Simulation summary

Cu(100) (clean surface), surface Cu atom (bonded to 8 Cu, and to N of the adsorbate; 0.1 Å above the adsorbate-free surface's top heavy atom; one of 4 alike) beside the adsorbed product of the step N2H4 → NH2* + NH2* (N2H4 dissociates at its N-N bond), areal coverage of 0.99 per square nanometer by r²SCAN+rVV10 (remark: the product may have lower forms) => min. Cu-Cu bond distance 2.45 Å, longest Cu-Cu bond distance 2.59 Å, copper–nitrogen bond distance to the adsorbate 1.94 Å